Computed values

a-W45Si30N25 (quenched from the liquid, stationary atoms) was studied in PBEsol + Kubo-Greenwood (remark: the same calculation in r2SCAN missed its lab check on glasses; its elements have begun to separate, so it may depend on the cell's size; quenched so fast that a real film may be bonded otherwise; a learned potential made the glass), where its ρ(T → 0) equals 251 micro-ohm cm.
Within HSE06, Cr migration by the interstitial mechanism in zinc-blende GaAs [F-43m] (path: the lowest for long-range travel, charge +1) (remark: the same calculation in r2SCAN missed its lab check) is found to have a pressure derivative of the migration barrier, dE_m/dP of 5.1 Å^3, a biaxial strain sensitivity of the activation energy for migration, (001) plane, tension positive of -27 meV/%, a lowest (signed) strain coefficient of the migration energy among orientations, under uniaxial tension along [110] of -25 meV/% and a largest (most positive) strain coefficient of the migration energy among orientations, under uniaxial tension along [110] of -1 meV/%.
the decomposition of N2O* to N2* + O* over Ir(111) in the presence of coadsorbed cyclopentadienyl (Cp) at 1.9 nm⁻² (periodic surface cell of 1.61 square nanometres) was studied in rev-vdW-DF2 (remark: this method missed its lab check on clean surfaces' barriers; the layer rearranges into a lower form than its reference; the layer has a lower arrangement that the search missed; counts from the reactant's rearranged layer; the top may be too high, as its layer is in a higher form than the reactant's), where its E_a from the adsorbed reactant equals 0.12 eV.
The recoil ejection of HfBr3 from the surface of amorphous HfO2 with 6.7 OH per nm², then modified (OH replaced by Br: 6.7 per nm²) (kick along the outward normal to the group HfBr3 as a whole with ligands that it shared with its neighbours, which has 2 Hf-O and 1 Br-Hf bonds to the surface and whose Hf lies 2.07 Å below the highest atom, 1.19 nm² cell at 0 K, one trajectory after a recoil of 10.58 eV) was studied in r2SCAN molecular dynamics (remark: a learned potential made the glass), where its potential energy gain after 236.04 fs equals 6.83 eV and its potential energy gain after 281.03 fs equals 6.59 eV.
A Ga atom (bonded to 5 O at 1.84 to 2.06 Å) in amorphous In-Ga-Zn oxide (In:Ga:Zn = 2:3:1) (defect-free, quenched sample 6) was studied in r2SCAN with semicore states (remark: such values missed their lab check; a learned potential made the glass), where its ⁷¹Ga quadrupolar coupling constant C_Q equals -19.2 MHz.
Cleavage fracture on (0001) planes in Mg [P63/mmc] (cleaved between atomic layers spaced 2.57 Å apart) was studied in r2SCAN, where its rigid decohesion energy at an opening of 1.05 Å equals 0.646 J/m^2, its rigid decohesion energy at an opening of 1.4 Å equals 0.833 J/m^2, its rigid decohesion energy at an opening of 1.9 Å equals 0.999 J/m^2, its rigid decohesion energy at an opening of 2.6 Å equals 1.120 J/m^2, its rigid decohesion energy at an opening of 3.6 Å equals 1.191 J/m^2 and its rigid separation energy in the large-separation limit equals 1.220 J/m^2.
Within HSE06 on r2SCAN geometries, an O atom (bonded to 4 In; 3.34 Å from the defect) at interstitial H (charge -1; as a hydroxyl; nearest metals Zn at 2.4 Å, In at 2.8 Å, In at 2.9 Å, In at 3.0 Å and In at 3.1 Å) in a-InZnO (In:Zn = 2:1) (remark: such values missed their lab check; a learned potential made the glass; metals trap two of the electrons, and in HSE06 such forms are almost never as stable as charge +1) is found to have a ¹⁷O NMR quadrupolar coupling parameter C_Q of 1.19 MHz.
Within r2SCAN+rVV10, the etch step *Ga + *NH2 + HCl(g) → *Ga-Cl + NH3(g) (HCl turning NH2 into NH3; once the site has reacted with 1 HCl) on NH2/H-terminated GaN(10-10) (one NH2 per surface Ga, one H per surface N) (lateral cell size: 0.99 nm²) (remark: includes the relief of any strain from the step before; other bonds change too) is found to have a zero-point correction ΔE_ZPE to the energy of reaction from isolated reactants to isolated products of 0.00 eV.
The band of the scissor of CH2 bonded to C and three Mo (one mode per cell) at the reacting site before the step Et* → CH2=CH2* + H* (earlier: Et is adsorbed alone) on bare Mo(110) (1.1 nm² cell) was studied in rev-vdW-DF2 (remark: such values missed their lab check in r2SCAN+rVV10), where its harm. freq. equals 1272 cm-1.
Ge on Zn's site in MgZnSe2 [P-4m2] (an ordered alloy) was studied in DD-RSH-CAM (remark: a charge may not be stable), where its E_ZPL (electron capture, initial charge +2) equals 1.96 eV, its Franck-Condon shift d_FC for capture of an electron by a center of charge +2 equals 0.71 eV, its ⟨ħω⟩ (e⁻ capture, initial q = +2) equals 27 meV, its Huang–Rhys factor S (lower bound, electron capture, q = +2) equals 26.8, its classical ΔE_b for nonradiative electron capture at charge +2 equals 0.55 eV and its free-to-bound emission peak (radiative electron capture, initial q = +2) equals 1.25 eV.
Nb→Rh substitution (Nb in place of Rh) at the Σ3 (112)[1-10] symmetric tilt GB in CsCl-structure RhAl (A = 0.87 nm² per solute) was studied in PBEsol (remark: not checked against measurements), where its Rice-Wang change in work of separation per solute atom, solute at its most stable site on either fracture surface (negative if embrittling) equals 0.21 eV.
O_i defect in amorphous In-Ga-Zn oxide, cation ratio In:Ga:Zn = 3:1:2 (site whose q = 0 relaxed structure is a peroxide, cation distances 1.99 Å (Zn), 2.29 Å (In) and 2.36 Å (In) for one O, 2.15 and 2.48 Å (both In) for the other, n-type limit with E_F at the CBM, ½O2 reservoir) was studied in HISS (remark: a learned potential made the glass; not checked against measurements, and a related check on crystals missed; a single hole may be bound too weakly; one site in one model), where its ΔE_f (charge -1) equals 0.20 eV.
An yttrium–hydrogen defect pair (Y_Al–H_i) in α-Al2O3 (charge 0, spin 1/2, about C1 symmetry, nucleus: O with 4 Al at 1.87 to 2.01 Å and 1 H at 2.01 Å, 2.01 Å from the atom with the most spin) was studied in HSE06 (remark: this charge is never the stable one), where its p contribution to the site's PAW-sphere spin magnetisation equals 0.045 electrons.
The N-O interstitial pair in Co [Fm-3m] (pair at 2.54 Å in a cell of 108 lattice sites, bridged by 2 host atoms, 6 Co in the first shell of N, 6 in that of O) was studied in RPBE on rescaled r2SCAN geometries (remark: not checked against measurements), where its E_bind (> 0 attractive, < 0 repulsive) equals -0.084 eV.
Interstitial H in zinc-blende CdTe [F-43m] (net spin 1 μB at charge 0 and 0 μB at charge -1) was studied in HSE06 (remark: one charge is never the lowest (negative U); one vibration describes it poorly; from an extrapolated curve; such barriers missed their lab check, and real ones can be far lower), where its E_b,p (classical, CC diagram, q = -1 before capture) equals 0.05 eV.
Within r2SCAN on HSE06 geometries, magnesium substituting for silicon adjacent to vanadium substituting for silicon in 4H-SiC (4H polytype, charge +1, spin 1, on the hexagonal site of Si and the quasi-cubic site of Si, about Cs symmetry, nucleus: Si with 4 C at 1.85 to 1.88 Å, 1.85 Å from the atom with the most spin, mean of 2 alike) (remark: the isotropic part lacks core polarization) is found to have a ²⁹Si Fermi contact term of 11.7 MHz and a ²⁹Si dipolar hyperfine coupling T (A∥ = a_iso + 2T) of -0.44 MHz.
RuSi [Pm-3m] (under (112)[-1-11] shear, all other stress components relaxed) was studied in RPBE, where its shear force per unit deformed area at 1.4% shear strain equals 1.58 GPa, its shear force per unit deformed area at 3.5% shear strain equals 4.10 GPa, its shear force per unit deformed area at 7% shear strain equals 8.65 GPa, its shear force per unit deformed area at 10.5% shear strain equals 12.8 GPa and its shear force per unit deformed area at 14% shear strain equals 15.3 GPa.
Within G0W0@ωB97X-D3(BJ)//ωB97X-D3(BJ), gaseous BMe2Cl (name: chlorodimethylborane) (remark: not checked against measurements) is found to have an E_B of occupied level 10 (numbered from the HOMO, degenerate levels grouped) of 22.6 eV, an E_B of occupied level 11 (numbered from the HOMO, degenerate levels grouped) of 23.3 eV and an E_B of occupied level 12 (numbered from the HOMO, degenerate levels grouped) of 25.4 eV.
gaseous Te(NHMe)(NEtMe) (name: (ethylmethylamido)(methylamido)tellurium) was studied in ωB97X-D3(BJ), where its Hirshfeld partial charge on tellurium equals 0.22 e, its Hirshfeld partial charge on the NHCH3 group equals -0.11 e and its Hirshfeld partial charge on the ethylmethylamino group equals -0.11 e.
a wurtzite-type Zn0.67Mg0.33O(0001) capacitor with Ta-terminated TaC(111) electrodes at zero bias (N = 8 cation planes, ordered alloy, minority cation in zigzag chains, rock-salt TaC strained to the film, single domain, planes counted from the interface the polarization is directed away from) was studied in r2SCAN+rVV10 (remark: not checked against measurements; an interface reacted), where its avg. cation Bader charge, cation plane no. 7 equals 1.40 e and its avg. cation Bader charge, cation plane no. 8 equals 0.92 e.
Within ωB97X-D3(BJ), the transition state of the gas-phase ligand exchange TaH3Cp2 + Al(CH3)3 → TaH2(CH3)Cp2 + AlH(CH3)2 (singlet PES) is found to have a r_Al–H (forming bond) of 1.63 Å and an Al–H Mayer bond order (forming bond) of 0.56.
the gas-phase ligand exchange Rh(MeCp)(chd) + AlCl3 → Rh(chd)Cl + Al(MeCp)Cl2 (chd: 1,3-cyclohexadiene) was studied in PW6B95-D3(BJ)//ωB97X-D3(BJ) (remark: not checked against measurements), where its enthalpy change from reactants to products at 298 K equals 125.1 kJ mol⁻¹.
the exchange reaction PtF6(g) + Al(CH3)2Cl(g) → PtClF5(g) + Al(CH3)2F(g) was studied in collision theory for hard spheres 5 Å across (remark: not checked against measurements; no saddle was found, and the real rate may be far lower; the pair may be trapped as a complex), where its log10 rate constant (upper bound, cm3 molecule-1 s-1, 100 °C, high-P limit) equals -9.6, its log10 rate constant (upper bound, cm3 molecule-1 s-1, 200 °C, high-P limit) equals -9.5, its log10 rate constant (upper bound, cm3 molecule-1 s-1, 300 °C, high-P limit) equals -9.5 and its log10 rate constant (upper bound, cm3 molecule-1 s-1, 400 °C, high-P limit) equals -9.5.
Within r2SCAN+rVV10 on rev-vdW-DF2 geometries, an ordered monolayer of the carboxylic acid C13H10O2 (R-COOH → RCOO* + ½ H2, R = biphenyl-4-yl) on clean Ta(110) single-crystal surface (remark: this kind of calculation missed its lab check; at one density or more, a carboxylate has bent over, and binds through its carbon too) is found to have a grafting density σ with minimum energy per molecule (σ = 3.72, 4.35 or 5.21) of 3.72 molecules/nm².
Within r2SCAN with semicore states, a Zn atom (bonded to 5 O at 1.93 to 2.27 Å) in a-GaZnO (Ga:Zn = 1:5) (sample 6, generated by quenching, no defect introduced) (remark: such values missed their lab check; a learned potential made the glass) is found to have a C_Q(⁶⁷Zn) of -25.5 MHz.
Within RPBE//r2SCAN+rVV10, the reaction Bi (second layer) + Si (top layer) → Bi (top layer) + Si (second layer) (direct exchange between the top two layers; the two bonded atoms swap places directly, with no adatom or vacancy to help) on adsorbate-free Si(001)-(2×1) (2.36 nm² simulation cell) (remark: not checked against measurements) is found to have an E_a from an intermediate of 0.52 eV and a reverse reaction barrier, largest minimum-to-saddle-point rise of 1.80 eV.
Within HSE06, a silicon–tungsten defect pair (Si_Hf–W_Hf) in ordered Hf0.5Zr0.5O2 [Pc] (alloy with ordered site occupancies, energetically preferred defect structure taken separately for each charge) (remark: energies and stresses disagree on it; not checked against measurements) is found to have a dε(+2/+1)/dP, referenced to the VBM of 11 meV/GPa and a rate of change with pressure of E_C − E_T for the (+2/+1) level of 0 meV/GPa.
Within LDA, zinc blende ZnS with Cd on 4.17% of the cation sites (stress-free, one quasi-random Zn46Cd2S48 cell) (remark: the same calculation in HSE06 missed its lab check) is found to have a theoretical E_gap (counting any defect levels) of 2.0 eV.
The etch step (*Ge)GeH2Cl + H(g) → *Ge• + GeH3Cl(g) (H• breaking the last Ge-Ge back bond) on Ge(111) with one H bonded to every outermost Ge atom (in-plane supercell area: 1.25 nm2) was studied in r2SCAN+rVV10 (remark: this method missed its lab check on barriers; semilocal DFT tends to lower or remove radicals' barriers), where its forward activation barrier starting from the adsorbed reactant equals 0.06 eV, its transition-state energy relative to the separated reactants equals 0.01 eV, its transition-state energy relative to the adsorbed products equals 1.23 eV and its overall activation barrier including product desorption (maximum energy increase from any state to a subsequent one) equals 0.26 eV.
A hafnium–hafnium defect pair (Hf_Zr–Hf_Zr) in monoclinic ZrO2 (in the q = 0 charge state) was studied in r2SCAN, where its 2-atom average of the O net atomic charge (Bader) at 1.3 Å from the defect center equals -1.36 e, its 2-atom average of the O net atomic charge (Bader) at 2.8 Å from the defect center equals -1.30 e, its 2-atom average of the O net atomic charge (Bader) at 2.9 Å from the defect center equals -1.36 e, its 2-atom average of the O net atomic charge (Bader) at 3.1 Å from the defect center equals -1.36 e, its 2-atom average of the O net atomic charge (Bader) at 3.3 Å from the defect center equals -1.30 e and its 2-atom average of the O net atomic charge (Bader) at 3.9 Å from the defect center equals -1.30 e.
Within HSE06 on r2SCAN geometries, an O atom (bonded to 3 In and 1 Zn; 3.02 Å from the defect) at an O vacancy (charge +2; the missing O was bonded to 3 In; nearest metals In at 2.3 Å, In at 2.5 Å, In at 3.2 Å, In at 3.6 Å and In at 3.7 Å) in a-InZnO (In:Zn = 5:1) (remark: such values missed their lab check; a learned potential made the glass; includes a lasting rearrangement of the glass; the sign means little, as η is near 1) is found to have a ¹⁷O NMR quadrupolar coupling parameter C_Q of 3.27 MHz.
Tin substituting for niobium (Sn_Nb) in NbC [Fm-3m] was studied in r2SCAN (remark: not checked against measurements), where its Sn impurity formation energy, referenced to bulk Sn and bulk Nb equals 5.41 eV.